DFT results

With r²SCAN+D3(BJ)+SOC, we obtain for Ca8Ir8SO27 (space group No. 5) a density of states within about 0.4 eV of the Fermi level of 0.630 states/eV per atom.

Calculations on Ga substituting for Al (next to 6 Al and 6 Cu) in NiCu2Al2 (space group R3m) (1 in 14) with r²SCAN yield a density of states within about 0.4 eV of the Fermi level of 0.471 states/eV per atom.